Simulation summary

Crystal  Space group  Case  Functional  Remark  Result
MgSc3Fe2  P4/mmm  (110) surface, 4.4 Å film  DFT-HSE06  -  density of states within about 0.2 eV of the Fermi energy 0.731 states/eV per atom
hexagonal CaY2Ag6  P6/mmm  neutral Y-on-Ag antisite, vs. pure elements, 27 atoms/cell  vdW-DF-cx  doubtful: it includes the strain energy of another functional's geometry  E_f 0.71 eV
tetragonal ScGeTe  P4/nmm  (1 0 0) slab, thickness t = 17.2 Å  DFT-r2SCAN  -  E_surf 0.94 J/m^2
hexagonal ScPdSn  P-62c  neutral Sc-on-Pd antisite (10-fold site), 36-atom supercell  HSE03  -  density of states within about 0.4 eV of the Fermi energy 0.367 states/eV per atom
half-Heusler HfIrAs  -  -  PET-OMat-S+D3(BJ) (machine-learned potential)  -  mean atomic volume 18.7 A^3/atom
monoclinic MoNiB2  P2_1/m  -  DFT (LDA)  -  density of states within about 0.2 eV of the Fermi energy 0.262 states/eV per atom
monoclinic ordered FrBr0.4I0.6  C2/m  (1 1 0) slab, thickness t = 15.2 Å  DFT-HSE06  -  average nearest-neighbor distance 3.671 angstrom; film thickness (nucleus to nucleus) 14.45 angstrom; smallest interatomic separation 3.416 angstrom
trigonal W3CrCN3  P3m1  neutral interstitial N, 32-atom supercell  DFT-r2SCAN  -  density of states within about 0.4 eV of the Fermi energy 0.436 states/eV per atom
trigonal Ag3O  P-31m  -  DFT-PBEsol  -  formation energy per atom -0.05 eV atom⁻¹
tetragonal Ta2Rh2In  I4/mmm  (0 0 1) slab, thickness t = 8.4 Å  DFT (LDA)  doubtful: it includes the strain energy of another functional's geometry  E_surf 4.02 J/m^2
4H-SnS2  -  Sn-site Sc, on 1 of 8 sublattice sites  SCAN+rVV10  doubtful: it includes the strain energy of another functional's geometry  substitution energy -2.66 eV
monoclinic Cu2ZnSiSSe3  Cm  -  DFT-r2SCAN  -  mean atomic volume 20.3 A^3/atom
orthorhombic Sc2CuSe  Cmcm  -  DFT-HSE06  -  computed band-gap energy 0.00 eV
stannite Cu2HgSnSe4  I-42m  Sn-site Ru, on 1 of 5 sublattice sites  DFT-PBEsol  doubtful  net spin magnetic moment per cell 0.221 μ_B; highest spin magnetic moment among all atomic sites 0.060 μ_B
tetragonal Sc3HfCu2  P4/mmm  (1 1 0) slab, thickness t = 6.8 Å  DFT-HSE06  doubtful: it includes the strain energy of another functional's geometry  E_surf 1.46 J/m^2
SrIn2Bi  -  (100)-oriented film, thickness: approx. 10 Å, indexing: ordered cell, substitution: Al for outermost In  DFT-r2SCAN  -  electron work function 4.02 eV
6R-TaS2  -  S-site Te (site 1 of 4), on 1 of 16 sublattice sites  r2SCAN+D3(BJ)  doubtful: the cells may differ in a second way, such as a distortion that only some of them made, so their differences needn't come from the stated change  substitution energy 1.38 eV
orthorhombic ordered In0.4Al0.4Ga0.2As0.8Sb0.2  Imm2  -  DFT-HSE06  -  formation energy per atom -0.43 eV atom⁻¹
ScHfPt6  P4/mmm  neutral Pt vacancy (next to 2 Hf, 8 Pt and 2 Sc), 32-atom cell  SOGGA  -  density of states within about 0.4 eV of the Fermi energy 0.416 states/eV per atom
trigonal Co5NiCu4  P3m1  -  r2SCAN-L  doubtful: it includes the strain energy of another functional's geometry  formation energy per atom 0.08 eV atom⁻¹
monoclinic CrPd3Au2  P2/m  Cr-site Ti, on 1 of 4 sublattice sites  DFT-HSE06  doubtful: it includes the strain energy of another functional's geometry  substitution energy -1.96 eV
hexagonal FeCN2  P6_3/mmc  (11-20) slab, thickness t = 7.6 Å  DFT-r2SCAN  not the ground state  highest spin magnetic moment among all atomic sites 3.559 μ_B
monoclinic Ge5Si  P2/m  neutral interstitial Si, 72-atom supercell, Si-rich conditions  DFT (LDA)  doubtful: it includes the strain energy of another functional's geometry  E_f 3.01 eV
Ba2Sr2P2O  I4/mmm  -  DFT-HSE06  -  bulk modulus K 50 GPa
Pt4In3Ga  Fmmm  -  DFT-r2SCAN  -  c lattice constant 13.44 angstrom; ρ 14.56 g/cc; average nearest-neighbor distance 2.774 angstrom; mean interatomic distance between indium and its 12 nearest neighbouring atoms 2.950 angstrom
trigonal W2CrSe4Te2  P3m1  neutral Te-on-W antisite (site 2 of 2), 36-atom supercell  SCAN  doubtful: the moment doesn't fit the electron count, so bands are partly filled on this k-mesh  net spin magnetic moment per cell 11.53 μ_B; highest spin magnetic moment among all atomic sites 3.113 μ_B
tetragonal NaLiSeO4  I-4  (1 0 0) slab, thickness t = 10.5 Å  HSEsol  -  computed direct band gap 5.882 eV
tetragonal Cd7Se6Te  I-4m2  -  DFT-r2SCAN  -  lattice constant a 4.389 angstrom; c lattice constant 43.17 angstrom
hexagonal K2AgCuTe2  P-6m2  Ag-site Pb, on 1 of 4 sublattice sites  DFT-r2SCAN  doubtful: the moment doesn't fit the electron count, so bands are partly filled on this k-mesh  net spin magnetic moment per cell 0.778 μ_B; highest spin magnetic moment among all atomic sites 0.228 μ_B
hexagonal Cs6AgAuO2  P-6m2  -  DFT (LDA)  doubtful: it includes the strain energy of another functional's geometry  Cs3AuO–Cs3AgO mixing energy (P63/mmc endmembers as reference) 0.594 meV per atom
orthorhombic Zr5Ge3  Fmmm  Ge-site Si (9-fold site), on 1 of 12 sublattice sites  DFT-HSE06  -  density of states within about 0.4 eV of the Fermi energy 0.678 states/eV per atom
V4Rh5  -  (100)-oriented film, thickness ≈ 8 Å, indexed as {110} in the underlying cubic cell, Ru substituted for the outermost Rh  DFT-PBEsol  -  density of states within about 0.2 eV of the Fermi energy 1.027 states/eV per atom